DFT results

formula & symmetry & case & method & result \\
\hline
VAu₃ & P4/nmm, tetragonal & - & BEEF-vdW & DOS near EF (about ±0.2 eV) 0.725 states/eV per atom \\
Y2SnN & P63/mmc & O substituting for N, 1 in 8 & r2SCAN+D3(BJ)-ATM & DOS near EF (about ±0.4 eV) 0.339 states/eV per atom \\
Zr₂Ni₂Sb & - & (100) film, about 10 Å thick (on the ordered crystal's own axes) & DFT (PBEsol) & work function Φ 3.63 eV \\
(0 0 1)-oriented Ag₃Te₂ surface & P4̄2₁m, tetragonal & 15.4 Å film & BLYP & DOS near EF (about ±0.2 eV) 0.716 states/eV per atom \\
La₂Fe₂GeSi & P4mm, tetragonal & neutral Ge_Si defect, 24-atom cell, from the pure elements & r2SCAN meta-GGA & defect formation enthalpy ΔHf 0.24 eV \\
In3S4 & I41/amd & W substituting for In (6-fold site), 1 in 12 & DFT (PBEsol) & DOS near EF (about ±0.4 eV) 0.288 states/eV per atom \\
Mg₃MnO₄ & Cmmm, orthorhombic & neutral V_Mg defect (site 2 of 2), 32-atom cell & TASK & cell spin magnetic moment 0.000 Bohr magnetons; largest local spin magnetic moment μ_spin 4.554 Bohr magnetons \\
CuSnSbSe₃ & P2₁/m, monoclinic & neutral Sb_Se defect (next to 3 Cu), 24-atom cell, from the pure elements & DFT-LDA & defect formation enthalpy ΔHf 1.12 eV \\
Rb2Li4SbBi & Pmm2 & neutral Rb vacancy (site 2 of 2), 32-atom cell & DFT (PBEsol) & calculated widest DOS gap near the Fermi level EF 0.641 eV; calculated E_gap (HOMO-LUMO) 0.000 eV \\
CsNaPtAs2 & Cmcm & (100) surface, 13.6 Å film & r2SCAN+D3(BJ) & electron affinity 2.02 eV \\
Nb6WRh & I4/mmm & - & DFT (PBEsol) & bulk modulus 214 GPa \\
LiMnF₄ & P2₁/c, monoclinic & - & HSE06 hybrid DFT & separation of the closest pair of atoms 1.821 Å \\